Simulation summary

Task: estimate the PBE0-D3(BJ)/SMD//B3LYP-D4 result for the aqueous oxidation of the Ge-Si bond of GeH3-SiH3 (a cluster model of SiGe) by H2SO5 (3 further explicit waters, etchant at 1 mol/L, its parts already together, one-step oxidation) (remark: this method missed its lab check; ωB97M-V's barriers for Ge and SiGe are far above those from measured etch rates).
Answer: Gibbs energy barrier at 25 °C (largest rise from the reactants or any minimum reached first) 114.9 kJ/mol and log10 of the Eyring rate per bond in s⁻¹ (25 °C, 1 mol/L of preassociated etchant) -7.3